DFT results

- Mg2SnSe6S, isolated sheet: revPBE (remark: doubtful) ionization potential 6.13 eV
- Mg4I5Br3, isolated sheet, isotropic in-plane strain of +4.5%: GGA-PBE ionization potential 6.82 eV
- GeBiInTe4, sheet: LDA (remark: doubtful) ionization potential 5.44 eV
- In2SbBr, isolated sheet, using the In2SbCl cell parameters: HSE ionization potential 4.87 eV
- WSTe, isolated sheet, isotropic in-plane strain of -0.5%: GGA-PBE (remark: doubtful) ionization potential 4.32 eV
- SnS2, isolated sheet, isotropic in-plane strain of +0.75%: PW91 ionization potential 6.84 eV
- Hf2Sn2S3Se5, isolated sheet: HSE (remark: doubtful) ionization potential 6.50 eV
- Hf2SnS3Se3, sheet: HSE06@PBE ionization potential 6.46 eV
- CoCl2, isolated sheet, ΔL/L0 = +2% along the in-plane direction orthogonal to a shortest lattice vector, other dimensions clamped: HSEsol ionization potential 8.19 eV
- AlSe, sheet: GGA-PBEsol ionization potential 5.14 eV
- SnBiSbTe4, isolated sheet: HSEsol (remark: doubtful) ionization potential 5.37 eV
- Sn2SSe, isolated sheet, using the Ge2SSe cell parameters: GGA-PBE ionization potential 4.14 eV
- NiO8Cl2, sheet, +1% biaxial strain in its plane: HSE ionization potential 9.98 eV
- ScGe2SbS5, isolated sheet, isotropic in-plane strain of +2%: HSE (remark: doubtful) ionization potential 6.77 eV
- WMoS4, isolated sheet, isotropic in-plane strain of +2%: GGA-PBEsol ionization potential 5.80 eV
- WSeTe, isolated sheet: GGA-PBEsol (remark: doubtful) ionization potential 4.67 eV
- CuNiO4, sheet, +2% biaxial strain in its plane: PBE+U ionization potential 7.93 eV
- Pb3BiSb5Te12, isolated sheet: GGA-PBEsol ionization potential 5.12 eV
- TiSSe, isolated sheet, using the SnSSe cell parameters: HSE (remark: doubtful) ionization potential 6.31 eV
- SnGeO2, sheet: PBE0@PBE ionization potential 6.58 eV
- V2O5, isolated sheet: LDA ionization potential 9.10 eV
- CrPSe4, isolated sheet, isotropic in-plane strain of +6%: GGA-PBE ionization potential 5.50 eV
- InTe, isolated sheet, using the InSe cell parameters: RPBE ionization potential 4.94 eV
- W2Se3S, isolated sheet, isotropic in-plane strain of +1%: HSE (remark: doubtful) ionization potential 5.80 eV